First-principles data

Task: estimate the r²SCAN result for ordered MgTa0.25Nb0.75N2 [#166].
Answer: states at Fermi level with spin-orbit coupling 0.30 per eV per atom and cohesive energy with spin-orbit coupling 5.72 eV/atom

Q: What does r²SCAN+U give for Ca2FeWO6 [#1]?
A: The distance to the next valence band of its spin is 1.21 eV.

Q: What does r²SCAN give for BaPt4B4 [#87]?
A: The plasma frequency is 3.46 eV, the rms Fermi velocity is 5.92 ×10⁵ m/s, the resistivity times mean free path is 25.0 ×10⁻¹⁶ Ω m², the lowest plasma frequency is 2.68 eV, the highest plasma frequency is 4.64 eV and the resistivity times mean free path along best axis is 14.5 ×10⁻¹⁶ Ω m².

Task: estimate the r²SCAN result for Ba5Ag2Ga [#140].
Answer: states at the Fermi level 0.77 per eV per atom

Task: estimate the r²SCAN result for Ti8CO3 [C2/m].
Answer: permittivity at 633 nm (ε1) 2.9 and permittivity at 633 nm (ε2) 19

Task: estimate the r²SCAN result for BaCaSn2O6 [Pmc21].
Answer: quadrupole coupling size (Ca) 1.85 MHz, highest NQR line (Ca) 0.397 MHz, field gradient Vzz (Sn) 1.16 ×10²¹ V/m² and field gradient's asymmetry (Sn) 0.32

Task: estimate the r²SCAN result for CoPdPt [#12].
Answer: plasma frequency 5.76 eV, rms Fermi velocity 4.82 ×10⁵ m/s, resistivity times mean free path 8.45 ×10⁻¹⁶ Ω m², lowest plasma frequency 5.31 eV, highest plasma frequency 6.32 eV and resistivity times mean free path along best axis 7.00 ×10⁻¹⁶ Ω m²

Task: estimate the r²SCAN result for Y2Ni3P4 [#115].
Answer: mean Bader charge (Y) 1.76 e, mean Bader charge (Ni) -0.09 e and mean Bader charge (P) -0.81 e

Task: estimate the r²SCAN result for Hf2IrB2 [#127] (remark: metallic, and in good metals electrons carry most of the heat).
Answer: bulk over shear modulus 1.39, longitudinal sound speed 5.71 km/s, transverse sound speed 3.46 km/s, mean sound speed 3.82 km/s, Debye temperature 486 K and minimum lattice thermal conductivity 1.3 W/(m K)

Q: What does r²SCAN give for Rb2CdZn2O4 [C2/m]?
A: The electron mass (along b) is 0.31 m_e, the electron mass (along a) is 0.36 m_e and the electron mass (normal to the ab plane) is 0.38 m_e.

Q: What does r²SCAN+rVV10 give for Bi [#63]?
A: The states at the Fermi level is 0.37 per eV per atom.

Task: estimate the r²SCAN result for Hf4TiN4 [#87].
Answer: magnetisation 0.036 T and spin polarisation at Fermi level -21 %

Q: What does r²SCAN give for Pt2AuSi4 [#166]?
A: The volume is 17 Å³/atom.

Q: What does r²SCAN give for RhIrZn2 [#8]?
A: The elastic constant (C44) is 85.5 GPa, the elastic constant (C55) is 79.5 GPa, the elastic constant (C66) is 58.6 GPa, the elastic constant (C15) is 12.2 GPa, the elastic constant (C25) is -24.0 GPa and the elastic constant (C35) is -10.7 GPa.

Task: estimate the r²SCAN result for Zr6VTe2 [P-62m].
Answer: formation energy -0.5 eV/atom

Q: What does r²SCAN+U give for SrFeTeO6 [P-31c]?
A: The bulk modulus is 99 GPa.